{"compound": "rubidium lanthanum silver telluride (RbLa2AgTe4)", "space_group": "Cmcm, orthorhombic", "method": "r2SCAN+rVV10", "calculated min. direct gap (incl. SOC) [eV]": 1.28}
{"compound": "K3 S2 Te1", "space_group": "P-62m, hexagonal", "method": "r2SCAN+rVV10", "calculated min. direct gap (incl. SOC) [eV]": 1.25}
{"compound": "Br2 O3 Sb2 Sn1", "space_group": "P21/m, monoclinic", "method": "r2SCAN+rVV10", "calculated min. direct gap (incl. SOC) [eV]": 2.56}
{"compound": "Hf1 O6 Sb2 Tl2", "space_group": "C2/m, monoclinic", "method": "r2SCAN+rVV10", "calculated min. direct gap (incl. SOC) [eV]": 1.35}
{"compound": "barium lead cadmium bromide (BaPbCdBr6)", "space_group": "P-31c, trigonal", "method": "r2SCAN+rVV10", "calculated min. direct gap (incl. SOC) [eV]": 3.61}
{"compound": "TlAc2PaS6", "space_group": "R3", "method": "r2SCAN+rVV10", "calculated min. direct gap (incl. SOC) [eV]": 1.37}
{"compound": "potassium lead oxide (KPbO2)", "space_group": "P-1, triclinic", "method": "r2SCAN", "calculated min. direct gap (incl. SOC) [eV]": 2.02}
{"compound": "potassium barium protactinium sulfide (KBa2PaS5)", "space_group": "Immm, orthorhombic", "method": "r2SCAN+rVV10", "calculated min. direct gap (incl. SOC) [eV]": 1.68}
{"compound": "Na3 P1 Sb2 Sr3", "space_group": "P-62m, hexagonal", "method": "r2SCAN+rVV10", "calculated min. direct gap (incl. SOC) [eV]": 1.49}
{"compound": "C12H8INO2", "space_group": "Fdd2, orthorhombic", "method": "r2SCAN+rVV10", "calculated min. direct gap (incl. SOC) [eV]": 1.95}
{"compound": "Cl2 I2 Mg1 Rb2", "space_group": "I4/mmm, tetragonal", "method": "r2SCAN+rVV10", "calculated min. direct gap (incl. SOC) [eV]": 3.94}
{"compound": "As1 Bi1 Na2 Te4", "space_group": "P2/m, monoclinic", "method": "r2SCAN+rVV10", "calculated min. direct gap (incl. SOC) [eV]": 0.89}
{"compound": "thallium cerium copper selenide (Tl2CeCu2Se4)", "space_group": "C2/m, monoclinic", "method": "r2SCAN+rVV10", "calculated min. direct gap (incl. SOC) [eV]": 0.33}
{"compound": "cesium thallium silver chloride (CsTl2AgCl4)", "space_group": "Cmcm, orthorhombic", "method": "r2SCAN+rVV10", "calculated min. direct gap (incl. SOC) [eV]": 2.97}
{"compound": "thallium indium gallium fluoride (TlIn2GaF6)", "space_group": "R-3, rhombohedral", "method": "r2SCAN", "calculated min. direct gap (incl. SOC) [eV]": 3.04}
{"compound": "thallium lanthanum indium chloride (TlLaIn2Cl6)", "space_group": "R3, rhombohedral", "method": "r2SCAN+rVV10", "calculated min. direct gap (incl. SOC) [eV]": 3.18}